Within PBE, monoclinic Pd2AuAgCu2Sn2 (space group No. 6) is found to have a density ρ of 10.80 g/cc, a mean nearest-neighbour (NN) spacing of 2.766 Å, a cell length a of 5.149 Å, a b of 4.588 Å, a unit-cell edge length c of 5.740 Å and a β (conventional cell) of 90.89 deg.